{"compound": "Ca2Au3Bi", "space_group": "P6/mmm", "system": "Na substituting for Ca (next to 12 Au and 2 Ca), 1 in 12", "method": "DFT (r2SCAN)", "remark": "doubtful", "density of states within about 0.4 eV of the Fermi level [states/eV per atom]": 0.342}
{"compound": "IrAgCu2Al4", "space_group": "P3m1", "system": "neutral Al-on-Cu antisite (13-fold site), 32-atom cell", "method": "hybrid DFT (HSE06)", "density of states within about 0.4 eV of the Fermi level [states/eV per atom]": 0.194}
{"compound": "monoclinic Nb₅PdSe₈", "space_group": "Pm, #6", "system": "well-separated dopants", "method": "DFT (PBEsol)", "density of states within about 0.4 eV of the Fermi level [states/eV per atom]": 0.431, "interaction energy of the pair (negative for attraction) [eV]": 0.023}
{"compound": "hexagonal Co₇V", "space_group": "P6̄m2, #187", "method": "DFT (r2SCAN)", "remark": "doubtful", "density of states within about 0.4 eV of the Fermi level [states/eV per atom]": 0.825, "spin polarisation near the Fermi level [%]": -62.17, "largest spin moment on one atom [μB]": 1.898}
{"compound": "monoclinic C₃Hf₂N₄Zr₅", "space_group": "Cm, #8", "system": "neutral C-on-N antisite defect (site 3 of 4), 42 atoms per supercell", "method": "DFT (PBEsol)", "density of states within about 0.4 eV of the Fermi level [states/eV per atom]": 0.228}
{"compound": "trigonal AgIn₃La₃Rh₂", "space_group": "P31m, #157", "method": "DFT (r2SCAN)", "density of states within about 0.4 eV of the Fermi level [states/eV per atom]": 0.660}
{"compound": "tetragonal Ag₂GaSe₄Sn", "space_group": "I4̄, #82", "system": "Li substituting for Ag (site 1 of 2), sublattice concentration 1/10", "method": "DFT (r2SCAN)", "density of states within about 0.4 eV of the Fermi level [states/eV per atom]": 0.277}
{"compound": "monoclinic Ge₄MoTi", "space_group": "C2/m, #12", "system": "vanadium substituting for Ti, sublattice concentration 1/6", "method": "HSEsol", "density of states within about 0.4 eV of the Fermi level [states/eV per atom]": 0.261}
{"compound": "L11 CuPt", "system": "Ag substituting for Pt, sublattice concentration 1/16", "method": "SG4", "density of states within about 0.4 eV of the Fermi level [states/eV per atom]": 0.502}
{"compound": "AlB2-type B₂Sc", "system": "Pb substituting for Sc, sublattice concentration 1/8", "method": "hybrid DFT (HSE06)", "density of states within about 0.4 eV of the Fermi level [states/eV per atom]": 0.257}
{"compound": "La2PdCu3As4", "space_group": "P-4m2", "method": "DFT (r2SCAN)", "density of states within about 0.4 eV of the Fermi level [states/eV per atom]": 0.307}
{"compound": "tetragonal CoGe₄La₂Pd₃", "space_group": "P4mm, #99", "method": "HSE12", "density of states within about 0.4 eV of the Fermi level [states/eV per atom]": 0.426}